| formula | space group | system | theory | calculated lowest direct bandgap [eV] | experiment |
|---|---|---|---|---|---|
| Mo2Te3S | Cm | nanosheet, 1L nanosheet | HSE06@PBE | 1.581 | - |
| lonsdaleite (C) | P63/mmc | (10-10) surface, 17.4 Å film, hydrogen-capped | GGA-PBE | 1.891 | bulk C (diamond, Fd-3m): smallest direct gap 7.3 eV (Γ25'v to Γ15c) |
| SrCaH4 | Pmc21 | (010) surface, 20.8 Å film | HSE06+D3(BJ) | 3.502 | - |
| In3GaTe2Se2 | C2 | (100) facet, 12.2 Å thick film | HSE06 | 1.192 | - |
| Ge4S2SeTe | Pm | sheet, 1 layer | rev-vdW-DF2 | 1.146 | - |
| zinc-blende indium monoantimonide | - | (110) facet, 13.8 Å thick film | WC | 0.557 | bulk InSb (cubic, F-43m): band gap 0.18 eV (300 K) |
| cubic aluminum monophosphide | - | (110) facet, 7.8 Å thick film | r²SCAN | 2.114 | bulk AlP (cubic, F-43m): smallest direct gap 3.6 eV (4.2 K, at Γ point) |
| MgZnSe2 | P63mc | - | GGA-PBE | 1.571 | - |
| GeSiN2O | Cc | (010) facet, 8.5 Å thick film | LDA | 2.462 | - |
| InGaSe3 | R3c | (11-20) facet, 6.8 Å thick film | r²SCAN | 1.050 | - |
| HfTiGe2Te8 | Cm | nanosheet, 2 monolayers | rVV10 | 0.453 | - |
| aluminium trichloride (AlCl3) | C2/m | - | PBE0@PBE | 7.485 | - |